Computed values

PBE gives the (001) surface of MoPt2-type VPt2 [Immm] (16.8 Å film) a γ_surf of 2.20 J/m^2.

PBE predicts that the (10-10) surface plane of PdNiBi2 [P-3m1, #164] (3.7 Å slab) has a γ_surf of 0.56 J/m^2.

PBE gives the (11-20) surface of wurtzite HgSe [P63mc] (6.6 Å film) a γ_surf of 0.11 J/m^2.

r2SCAN predicts that the (110) surface plane of ordered Ba0.5Sr0.5O [P4/mmm, #123] (10.7 Å slab) (remark: doubtful: it includes the strain energy of another functional's geometry) has a γ_surf of 0.39 J/m^2.